compound & theory & remark & eWF [eV] \\
\hline
MoTa on amorphous HfO2 & DFT (r2SCAN) & a learned potential made the glass; this method failed a lab check: effective work function on HfO₂ & 3.78 \\
PtSi on amorphous Al2O3 & DFT (r2SCAN) & a learned potential made the glass; this method failed a lab check: effective work function on HfO₂ & 4.49 \\